- ordered Ge₀.₂₅Si₀.₇₅ (No. 59): PET-OMat-S (machine-learned potential) volume 21 A^3/atom
- CoGe₂Nb₂Pt (No. 26): SevenNet-l3i5 (machine-learned potential) bulk elastic modulus 193 GPa
- CuF₆Rh (No. 163), O substitutional on F, 8.33% O-doped: SCAN0 (remark: doubtful: the cells may differ in a second way, such as a distortion that only some of them made, so their differences needn't come from the stated change) calculated width of the largest electronic gap close to E_F 2.965 eV, calculated energy gap between occupied and unoccupied states 2.965 eV
- CaIr₂ScTa (No. 119): PET-MAD-S 1.6 (machine-learned potential) bulk elastic modulus 117 GPa
- At₃La (No. 63): rVV10 (remark: without LO-TO splitting) highest Γ-point phonon frequency 125 1/cm
- Sr6GeO8 (Fm-3m), In substituting for Sr, 8.33% In: DFT-r2SCAN lattice parameter a 9.980 angstrom, average distance from the dopant site to its 6 nearest neighbors 2.468 angstrom, ΔV_atom/V_atom -1.091 %
- moganite (O₂Si) (No. 15): DFT-PBEsol mean nearest-neighbour (NN) distance of silicon for a coordination number of 4 1.622 angstrom
- KLi₂LuSb₂ (No. 164), (112̄0) face, slab thickness = 11.5 Å: DFT-HSE06 calculated lowest direct band-gap energy E_dir 1.623 eV